Simulation summary

ordered Sr$_{0.8}$Ca$_{0.2}$O in I4/m was studied in rigid-ion Morse (force field), where its elastic stiffness coefficient c$_{44}$ equals 30.85 GPa, its Poisson's ratio (Hill) equals 0.268, its longitudinal wave speed c$_L$ in a polycrystal equals 5.446 km s⁻¹, its transverse wave speed c$_T$ in a polycrystalline solid equals 3.064 km s⁻¹ and its Debye temperature from elastic wave velocities equals 400.2 K.
Within rVV10, V$_2$Cr$_2$Al$_5$ in Immm ((001) biaxial strain, ε = +2%) is found to have a density of states N(E) averaged over approximately E$_F$ ± 0.2 eV of 0.850 states/eV per atom, a spin polarization P close to the Fermi level of -2.00 %, a largest on-site spin moment of 1.409 μB, a total energy per atom referenced to zero strain of 9.628 meV/atom and a mean in-plane stress (negative in compression) of 5.117 GPa.
Within vdW-DF, LiCa$_2$AgCl$_6$ in R3 (at p = 1.5 GPa) is found to have a harmonic average of the effective mass of holes over crystal directions of 3.352 m_0.
MgPbS$_2$ in Pmc2$_1$ was studied in DFT (PBEsol) (remark: doubtful), where its harmonic average of the effective mass of holes over crystal directions equals 1.133 m_0.
Li5HF4 in R-3m (+3% biaxial strain in the (0001) plane) was studied in DFT-LDA, where its harmonic average of the effective mass of holes over crystal directions equals 1.538 m_0, its total energy per atom referenced to zero strain equals 7.007 meV/atom and its mean in-plane stress (negative in compression) equals 4.659 GPa.
Within DFT (PBEsol), Fe$_4$Pt$_4$Ni in I4/mmm (at p = 4 GPa) is found to have a density of states N(E) averaged over approximately E$_F$ ± 0.2 eV of 1.041 states/eV per atom, a spin polarization P close to the Fermi level of -47.90 % and a largest on-site spin moment of 2.834 μB.
Within MS2, Cu2ZnSiS2Se2 in Fmm2 (remark: doubtful) is found to have a harmonic average of the effective mass of holes over crystal directions of 0.483 m_0.
ordered LaP$_{0.2}$Sb$_{0.8}$ in I4/mmm was studied in PET-OMat-S (machine-learned potential), where its elastic stiffness coefficient c$_{44}$ equals 17.67 GPa, its Poisson's ratio (Hill) equals 0.274, its longitudinal wave speed c$_L$ in a polycrystal equals 3.899 km s⁻¹, its transverse wave speed c$_T$ in a polycrystalline solid equals 2.174 km s⁻¹ and its Debye temperature from elastic wave velocities equals 223.2 K.
Within OFR2, FeIr$_3$ in Pm-3m (ε_[110] = +2.25%, uniaxial) is found to have a density of states N(E) averaged over approximately E$_F$ ± 0.4 eV of 1.032 states/eV per atom and a largest on-site spin moment of 2.701 μB.
Fe$_4$IrCoSi$_2$ in P-4m2 was studied in HSE06 hybrid DFT, where its net spin moment equals 1.5 μB/atom.
ZrPt$_6$Cu in P4/mmm was studied in optPBE-vdW (remark: doubtful: it includes the strain energy of another functional's geometry), where its heat of formation equals -0.6 eV atom⁻¹.
C2H7NS in Cc (at 4.5 GPa) was studied in TASK, where its harmonic average of the effective mass of holes over crystal directions equals 1.157 m_0.
NiSe2 in C2/m (+3.6% biaxial strain in the (001) plane) was studied in DFT (PBEsol), where its density of states N(E) averaged over approximately E$_F$ ± 0.2 eV equals 0.548 states/eV per atom, its total energy per atom referenced to zero strain equals 21.77 meV/atom and its mean in-plane stress (negative in compression) equals 5.412 GPa.
Within DFT-LDA, Nb$_6$MnIn in Pm-3 is found to have a calculated energy gap of 0.0 eV.
TlCu3Se2 in C2/m (+1.5% biaxial strain in the (001) plane) was studied in r2SCAN meta-GGA, where its total energy per atom referenced to zero strain equals 1.752 meV/atom and its mean in-plane stress (negative in compression) equals 0.924 GPa.
Within r²SCAN+rVV10, CoNiCl$_6$ in R-3m (remark: doubtful: it includes the strain energy of another functional's geometry) is found to have a heat of formation of -0.8 eV atom⁻¹.
V5Se4 in I4/m (on the lattice of Cr5Se4) was studied in r2SCAN meta-GGA, where its density of states N(E) averaged over approximately E$_F$ ± 0.2 eV equals 0.584 states/eV per atom.
CrMnRh$_4$Al$_2$ in P4/mmm was studied in HSE06 hybrid DFT, where its density of states N(E) averaged over approximately E$_F$ ± 0.2 eV equals 0.236 states/eV per atom, its spin polarization P close to the Fermi level equals 40.64 % and its largest on-site spin moment equals 4.231 μB.
La$_2$YBiTe$_2$ in Imm2 (ε_[001] = +1.2%, uniaxial) was studied in HSE12, where its calculated energy gap equals 0.0 eV.
K4CdAsP in R3m was studied in DFT-LDA (remark: doubtful: it includes the strain energy of another functional's geometry), where its heat of formation equals -0.4 eV atom⁻¹.
Within r2SCAN meta-GGA, Co$_3$Zn$_2$Ge in P-3m1 is found to have a heat of formation of 0.0 eV atom⁻¹.
Within DFT (PBEsol), Y$_6$Ga$_3$O$_2$ in I4/mmm is found to have a heat of formation of -1.4 eV atom⁻¹.
Cs4RbKBi2 in P-6 was studied in r2SCAN meta-GGA, where its volume per atom equals 55 Å³ per atom.
HfZrPt2AlBi in I-4, tetragonal was studied in r2SCAN meta-GGA, where its lattice parameter a equals 6.346 Å, its unit cell dimension c equals 12.66 Å, its theoretical density equals 11.67 g/cm³, its mean NN distance equals 2.670 Å, its minimum first-shell coordination distance d$_{min}$ of Bi equals 2.815 Å and its maximum first-shell Bi–neighbour separation r$_{max}$ equals 3.228 Å.